Simulation summary

ωB97M-V/SMD//B3LYP-D4 predicts that the first intermediate in the aqueous cleavage of the Si-O bond of SiF3-OSiH3 (a cluster model of SiO2) by water (helped by H3PO4) (3 further explicit waters, etchant at 1 mol/L, associative path; at this point: adduct) has a Si-O Wiberg bond order (bond to the leaving group) of 0.66, an IAO net charge q(Si) of the central atom of 2.02 e and an IAO charge q(O) of the leaving atom of -1.00 e.

ωB97M-V/SMD//B3LYP-D4 predicts that the intermediate in the aqueous cleavage of the Si-O bond of Si(OSiH3)3-OH (a cluster model of SiO2) by H2O2 (keeping its O-O bond) (3 further explicit waters, etchant at 1 mol/L, associative path; at this point: adduct) has a Si-O Wiberg bond order (bond to the leaving group) of 0.41, an IAO net charge q(Si) of the central atom of 1.86 e and an IAO charge q(O) of the leaving atom of -0.70 e.

ωB97M-V/SMD//B3LYP-D4 gives the first transition state in the aqueous cleavage of the Si-O bond of Si(OH)3-OH by HCl (3 further explicit waters, etchant at 1 mol/L, its parts already together, associative path; at this point: Si-Cl forms and 2 H transfers) a Si-O Wiberg bond order (bond to the leaving group) of 0.52, an IAO net charge q(Si) of the central atom of 1.86 e, an IAO charge q(O) of the leaving atom of -0.73 e and a Si-Cl Wiberg bond order (forming bond) of 0.30.

ωB97M-V/SMD//B3LYP-D4 predicts that the first transition state in the aqueous cleavage of the Si-O bond of Si(OH)3-OB(OH)3⁻ (a cluster model of borosilicate glass) by HF (3 further explicit waters, etchant at 1 mol/L, associative path; at this point: Si-F forms and H transfer) has a Si-O Wiberg bond order (bond to the leaving group) of 0.62, an IAO net charge q(Si) of the central atom of 1.90 e, an IAO charge q(O) of the leaving atom of -0.86 e and a Si-F Wiberg bond order (forming bond) of 0.35.